First-principles data

Crystal; Symmetry; Case; Method; Mean α_L (300–2400 K) from uMLIP molecular dynamics [ppm/K]; Thermal expansion anisotropy (max − min over the cell axes) from 300 K to 2400 K in MD with a universal interatomic potential [ppm/K]
YCuGe; P63/mmc; temperature: 2400; PET-MAD; 14.4; 16.0
Th2PaO6; P-3m1; temperature: 2400; PET-OMat; 16.4; 2.0